DFT results

- conversion of H₂O* + O* into 2 OH* on the Ru(0001) slab: r2SCAN+rVV10//rev-vdW-DF2 (remark: the same calculation in rev-vdW-DF2 missed its lab check) activation energy relative to the separately adsorbed reactants 0.61 eV
- surface step MoH* + H* → Mo* + H₂* on a Mo(111) surface: r2SCAN+rVV10//rev-vdW-DF2 (remark: the same calculation in rev-vdW-DF2 missed its lab check; a lower minimum lies just before the saddle; only an estimate, as no saddle converged; the top lies below the separated reactants or products) activation energy relative to the separately adsorbed reactants 1.08 eV